Simulation summary

PET-OMAD-S (machine-learned potential) run on NbWGe2Si2 (Cm) finished: lowest optical-branch frequency at the BZ center (negative for an imaginary mode) = 147.4 cm⁻¹
MACE-MPA-0 (machine-learned potential) run on MoGeSi (Pnma) finished: lowest optical-branch frequency at the BZ center (negative for an imaginary mode) = 109.2 cm⁻¹
DFT (PBEsol) run on PtNiSi (F-43m) finished: lowest optical-branch frequency at the BZ center (negative for an imaginary mode) = 209.0 cm⁻¹
PET-MAD-S 1.6 (machine-learned potential) run on Na3HF2 (C2/m) finished: lowest optical-branch frequency at the BZ center (negative for an imaginary mode) = 146.7 cm⁻¹
PET-OMAD-S+D3(BJ) (machine-learned potential) run on YAgSe2 (P3m1) finished: lowest optical-branch frequency at the BZ center (negative for an imaginary mode) = 70.33 cm⁻¹
MACE-MPA-0 (machine-learned potential) run on WMoB2 (I-4m2) finished: lowest optical-branch frequency at the BZ center (negative for an imaginary mode) = 133.5 cm⁻¹
PET-OMat-S (machine-learned potential) run on magnesium germanium nitride (P3m1) finished: lowest optical-branch frequency at the BZ center (negative for an imaginary mode) = 142.5 cm⁻¹
SevenNet-l3i5 (machine-learned potential) run on MoSi2C3 (Imm2) finished: lowest optical-branch frequency at the BZ center (negative for an imaginary mode) = 138.4 cm⁻¹
PET-OMAD-S (machine-learned potential) run on HfZrN2 (C2/m) finished: lowest optical-branch frequency at the BZ center (negative for an imaginary mode) = 125.0 cm⁻¹
PBE+D3(BJ) run on AgSbBr4 (P2/m) finished: lowest optical-branch frequency at the BZ center (negative for an imaginary mode) = 32.69 cm⁻¹, one-third of the trace of the high-frequency dielectric tensor = 5.608, n∞ (orientational average) = 2.368
DFT (PBEsol) run on In3P2As (I-4m2) finished: lowest optical-branch frequency at the BZ center (negative for an imaginary mode) = 53.26 cm⁻¹
DFT (PBE) run on YSc2InN4 (I-4m2) finished: lowest optical-branch frequency at the BZ center (negative for an imaginary mode) = 133.6 cm⁻¹
SevenNet-0 (machine-learned potential) run on InAlS3 (R-3) finished: lowest optical-branch frequency at the BZ center (negative for an imaginary mode) = 44.21 cm⁻¹
SevenNet-l3i5+D3(BJ) (machine-learned potential) run on LuScNi2Sb2 (R3m) finished: lowest optical-branch frequency at the BZ center (negative for an imaginary mode) = 80.72 cm⁻¹
PET-MAD-S 1.6 (machine-learned potential) run on LiCu2Cd (P63/mmc) finished: lowest optical-branch frequency at the BZ center (negative for an imaginary mode) = 66.22 cm⁻¹
EAM (force field) run on CoPd2Ni (Pmmm) finished: lowest optical-branch frequency at the BZ center (negative for an imaginary mode) = 92.21 cm⁻¹
rev-vdW-DF2 run on InBNSb (P3m1) finished: lowest optical-branch frequency at the BZ center (negative for an imaginary mode) = 64.44 cm⁻¹
DFT-LDA run on In5P2As2Sb (I-4m2) finished: lowest optical-branch frequency at the BZ center (negative for an imaginary mode) = 33.36 cm⁻¹
SevenNet-l3i5 (machine-learned potential) run on Mo3WSi8 (Immm) finished: lowest optical-branch frequency at the BZ center (negative for an imaginary mode) = 101.2 cm⁻¹
PET-OMat-S+D3(BJ) (machine-learned potential) run on Sc4InN5 (I4/mmm) finished: lowest optical-branch frequency at the BZ center (negative for an imaginary mode) = 110.1 cm⁻¹
MACE-MPA-0 (machine-learned potential) run on CrMo3C2N2 (P-3m1) finished: lowest optical-branch frequency at the BZ center (negative for an imaginary mode) = 93.58 cm⁻¹
MACE-MPA-0+D3(BJ) (machine-learned potential) run on ZrSnS4 (P2/m) finished: lowest optical-branch frequency at the BZ center (negative for an imaginary mode) = 61.34 cm⁻¹
DFT (PBE) run on WRuO4 (Cmmm) finished: lowest optical-branch frequency at the BZ center (negative for an imaginary mode) = 131.4 cm⁻¹
SevenNet-l3i5 (machine-learned potential) run on BiAuO3 (Ama2) finished: lowest optical-branch frequency at the BZ center (negative for an imaginary mode) = 46.71 cm⁻¹